Task: estimate the r²SCAN result for the (10-10) facet of Hf3Rh2PdAl3 in No. 189 (18.5 Å thin film).
Answer: density of states within about 0.2 eV of the Fermi level 0.591 states/eV per atom

Task: estimate the HSE result for Fe3Al4 in No. 139.
Answer: density of states within about 0.4 eV of the Fermi level 0.304 states/eV per atom, spin polarisation near the Fermi level -2.79 % and largest spin moment on one atom 2.659 μB

Q: What does PET-OMAD-S (machine-learned potential) give for PtAg5 in No. 189?
A: The elastic constant C44 is 39.40 GPa, the Poisson's ratio (Hill average) is 0.352, the longitudinal speed of sound in a polycrystal is 3.886 km/s, the transverse speed of sound in a polycrystal is 1.858 km/s and the elastic Debye temperature is 245.4 K.

Task: estimate the GGA-PBEsol result for In4GaN5 in No. 44.
Answer: formation energy -0.08 eV/atom

Task: estimate the r²SCAN result for GeHfO3 in No. 160.
Answer: lattice constant a 5.780 Å and lattice constant c 7.294 Å

Q: What does r²SCAN give for the (110) facet of half-Heusler TiRhSb in No. 216 (4.3 Å thin film)?
A: The electron affinity is 4.03 eV.

Task: estimate the HSEsol result for the (110) facet of Sc4AgZn in No. 123 (9.2 Å thin film).
Answer: work function 3.19 eV

Task: estimate the HSE result for the (110) surface of MgRuCoGe in F-43m (6.3 Å film) (remark: doubtful: it includes the strain energy of another functional's geometry).
Answer: surface energy 1.01 J/m2

Q: What does r²SCAN give for molybdenum at the scandium position (MoSc) in NiAs-type ScTe (substituted fraction x = 1/24)?
A: The lattice constant a is 4.136 Å, the lattice constant c is 6.870 Å, the mean distance from the doped site to its 6 nearest neighbours is 2.872 Å and the change in volume per atom is -0.993 %.

Task: estimate the optB86b-vdW result for the (110) surface of Nb2MoZn in P4/mmm (4.6 Å film).
Answer: density of states within about 0.2 eV of the Fermi level 1.469 states/eV per atom

Task: estimate the GGA-PBEsol result for a neutral missing platinum atom (VPt) (next to 1 Fe, 7 Ni and 4 Pt) in Fe2Pt4Ni5 in No. 12 (periodic cell with 33 atoms).
Answer: mean outward shift of the defect site's first shell of neighbours -0.053 Å and largest shift of a host atom 0.136 Å

Q: What does GGA-PBEsol give for Sc3Ir2In3 in No. 189?
A: The density of states within about 0.2 eV of the Fermi level is 0.700 states/eV per atom.

Task: estimate the PET-OMAD-S (machine-learned potential) result for Al substituting for In in ZrIr2In in I4/mmm (1 in 8).
Answer: substitution energy -1.15 eV

Q: What does HSE12s give for the (11-20) surface of NiB4 in R-3m (10.1 Å film)?
A: The computed band gap is 0.00 eV.

Task: estimate the GGA-PBEsol result for Ta2WCo12 in No. 87.
Answer: magnetic moment 0.68 μB/atom

Task: estimate the optB88-vdW result for Ti4WGe3 in No. 140.
Answer: density of states within about 0.4 eV of the Fermi level 0.774 states/eV per atom

Q: What does HSE give for lead at the gallium position (PbGa) in hexagonal PuGa3 (substituted fraction x = 1/18) (remark: not the ground state; doubtful: it includes the strain energy of another functional's geometry)?
A: The substitution energy is 0.55 eV.

Q: What does r²SCAN give for a neutral missing francium atom (VFr) in FrAg2CuSe2 in No. 12 (24-atom supercell, referenced to the pure elements)?
A: The formation energy is 3.56 eV.

Task: estimate the PET-MAD-S 1.6 (machine-learned potential) result for LaYBiTe in No. 160.
Answer: formation energy -1.49 eV/atom

Q: What does r²SCAN+SOC give for the (111) facet of Hf6Al2N in No. 225 (5.0 Å thin film)?
A: The work function is 4.30 eV.

Task: estimate the HSE result for In3GaSb4 in No. 38.
Answer: electron effective mass 0.02 m_e

Q: What does HSE give for the (001) facet of Ti6CN2 in No. 136 (9.1 Å thin film) (remark: doubtful: it includes the strain energy of another functional's geometry)?
A: The surface energy is 2.88 J/m2.

Task: estimate the HSE result for the (010) surface of CdZn3S3Se in Cm (7.8 Å film).
Answer: computed band gap 3.32 eV

Q: What does MACE-MPA-0 (machine-learned potential) give for the (11-20) facet of CrRh3 in No. 187 (6.6 Å thin film)?
A: The surface energy is 2.45 J/m2.

Q: What does HSE give for Mg2GePbP4 in I-4?
A: The formation energy is -0.26 eV/atom.

Task: estimate the HSE result for the (110) facet of MgHfPt2Sb2 in No. 122 (6.7 Å thin film) (remark: doubtful: it includes the strain energy of another functional's geometry).
Answer: surface energy 1.38 J/m2

Task: estimate the HSE result for Zr3PdPtNiAl3 in No. 174.
Answer: density of states within about 0.4 eV of the Fermi level 0.284 states/eV per atom

Task: estimate the GGA-PBEsol result for MgZr3Ru4 in No. 12.
Answer: volume 16.3 Å³/atom

Task: estimate the HSE result for the (100) facet of Ta3W2Mo2 in No. 2 (8.1 Å thin film).
Answer: work function 3.97 eV

Q: What does LDA give for the (001) facet of SnZnO2 in No. 2 (13.3 Å thin film) (remark: doubtful: it includes the strain energy of another functional's geometry)?
A: The surface energy is 0.44 J/m2.

Q: What does GGA-PBEsol give for Zr3VMo2Ge4 in Amm2?
A: The density of states within about 0.4 eV of the Fermi level is 0.606 states/eV per atom, the shear modulus (Hill average) is 96.33 GPa, the Young's modulus (Hill average) is 243.1 GPa, the highest zone-centre vibration of the computed cell is 306.6 cm⁻¹, the energy of mixing from V2MoGe2 and Zr2MoGe2 in the P4/mbm structure is 36.52 meV/atom and the Poisson's ratio (Hill average) is 0.262.

Task: estimate the mBEEF result for tin at the silicon position (SnSi) in MgScAu2Si2 in No. 38 (substituted fraction x = 1/8).
Answer: density of states within about 0.4 eV of the Fermi level 0.303 states/eV per atom